Simulation summary

Within r2SCAN+rVV10 on r2SCAN geometries, cleavage fracture on a (0001) plane decorated with Cu_Ru substitutional defects in ruthenium metal (P6_3/mmc) (Cu coverage of the plane 15.79 atoms nm⁻² or 1 per primitive 1×1 cell, no net cell charge, cleavage through a 2.13 Å interlayer gap) (remark: not checked against measurements) is found to have a change in rigid work of separation per Cu atom relative to the pure crystal of -0.82 eV, a peak cohesive stress in unrelaxed cleavage, approximated by the stress at r2SCAN's peak-stress opening of 28.4 GPa and a relative change in peak traction compared with the pure crystal, estimated at the r2SCAN peak opening of -30.8 %.